MoP2 (molybdenum diphosphide) (C2/m, No. 12), -2.4% uniaxial deformation along [001] by OFR2 → electronic density of states near the Fermi level (within about 0.2 eV) 0.296 states/eV per atom